Simulation summary

At the PBEsol level, a two-dimensional structure of ZnSnTe2 (in-plane strain: +1.5%, biaxial) shows an average nearest-neighbor distance ⟨d_NN⟩ of 2.703 angstrom, a thickness between the outermost atoms of 4.949 angstrom, a distance from tin to the closest atom in its first coordination shell of 2.731 angstrom and a longest Sn bond length in the first coordination shell of 2.935 angstrom.
At the PBE level, Sc4YN5 (space group Immm) (+3% biaxial (001) strain at constant perpendicular cell length) shows an average nearest-neighbor distance ⟨d_NN⟩ of 2.298 angstrom, a distance from nitrogen to the closest atom in its first coordination shell of 2.274 angstrom and a longest N bond length in the first coordination shell of 2.408 angstrom.